DFT results

initially bare Cu(111), after adsorbing 13.7 F per nm², 0.66 nm² cell by r2SCAN+rVV10 (remark: a rebuilt layer, which a real surface needn't reach; this method missed its lab check on level shifts) -> E_vac − EF 6.08 eV, Φ(modified) − Φ(unmodified) 1.14 eV
Ir (Fm-3m), freestanding (110) thin film (t = 3 nm), 22 atomic layers by RPBE on rescaled r2SCAN geometries (remark: this method missed its lab check on elements' work functions) -> electron work function 4.78 eV
an adlayer of SiH on Si-terminated IrSi(011) (axes b < a < c), 1.57 nm² cell by rev-vdW-DF2 -> work function Φ at 0.6 nm⁻² 4.84 eV, average net Bader charge on each adsorbate at 0.6 nm^-2 0.69 e, work function Φ at 2.5 nm⁻² 4.59 eV, average net Bader charge on each adsorbate at 2.5 nm^-2 0.59 e, work function Φ at 5.7 nm⁻² 4.35 eV, average net Bader charge on each adsorbate at 5.7 nm^-2 0.47 e
adlayer of acac on Si-terminated MnP-type RhSi(011) (axes b < a < c), 1.58 nm² cell, acac: acetylacetonate by rev-vdW-DF2 -> work function Φ at 0.6 nm⁻² 4.00 eV, average net Bader charge on each adsorbate at 0.6 nm^-2 -0.99 e, work function Φ at 1.3 nm⁻² 4.00 eV, average net Bader charge on each adsorbate at 1.3 nm^-2 -1.23 e, work function Φ at 1.9 nm⁻² 3.69 eV, average net Bader charge on each adsorbate at 1.9 nm^-2 -1.23 e
tantalum arsenide (TaAs) (I41md), unsupported nanowire of diameter 1.01 nm with its axis along [100], made, 16 atoms per repeat, as Ta8As8 by RPBE on rescaled r2SCAN geometries (remark: this method missed its lab check on elements' work functions; partly reconstructed from the ideal cut) -> electron work function 4.15 eV
an adlayer of dmap on Ni/Si-terminated NiSi(010) (axes b < a < c), 1.16 nm² cell, dmap: 1-dimethylamino-2-propoxide by rev-vdW-DF2 -> work function Φ at 3.5 nm⁻² 2.71 eV, average net Bader charge on each adsorbate at 3.5 nm^-2 -0.83 e, work function Φ at 4.3 nm⁻² 3.13 eV, average net Bader charge on each adsorbate at 4.3 nm^-2 -0.81 e
molybdenum silicide (MoSi2) (I4/mmm), freestanding (110) thin film (t = 1.13 nm), 5 atomic layers, with 5.6 O atoms/nm² adsorbed in an ordered layer on the top face by RPBE on rescaled r2SCAN geometries (remark: this method missed its lab check on elements' work functions) -> (Φ_top + Φ_bottom)/2 4.27 eV
CH3O* on Al/Ir-terminated IrAl(110), 1.02 nm² cell by rev-vdW-DF2 -> work function Φ at 1.0 nm⁻² 4.60 eV, average net Bader charge on each adsorbate at 1.0 nm^-2 -0.80 e, work function Φ at 2.9 nm⁻² 3.58 eV, average net Bader charge on each adsorbate at 2.9 nm^-2 -0.82 e, work function Φ at 3.9 nm⁻² 3.29 eV, average net Bader charge on each adsorbate at 3.9 nm^-2 -0.82 e
Os (P63/mmc), unsupported nanowire of diameter 0.73 nm with its axis along [0001], made, 13 atoms per repeat by PBEsol on rescaled r2SCAN geometries (remark: this method missed its lab check on elements' work functions) -> electron work function 4.78 eV
nickel silicide (NiSi2) (Fm-3m), unsupported nanowire of diameter 1.66 nm with its axis along [100], made, 90 atoms per repeat, as Ni30Si60 by RPBE on rescaled r2SCAN geometries (remark: this method missed its lab check on elements' work functions) -> electron work function 4.57 eV
initially bare Mo(100), after adsorbing 5.1 S per nm², 0.79 nm² cell by RPBE//r2SCAN+rVV10 (remark: r2SCAN+rVV10 missed its lab check on level shifts; r2SCAN+rVV10's magnetism here may be an artefact) -> E_vac − EF 3.88 eV, Φ(modified) − Φ(unmodified) -0.02 eV
NH2* on N/Ti-terminated TiN(100), 1.07 nm² cell by rev-vdW-DF2 (remark: the surface itself rearranges; at best metastable in rev-vdW-DF2; a forced packing, past saturation) -> work function Φ at 13.0 nm⁻² 2.90 eV, average net Bader charge on each adsorbate at 13.0 nm^-2 -0.47 e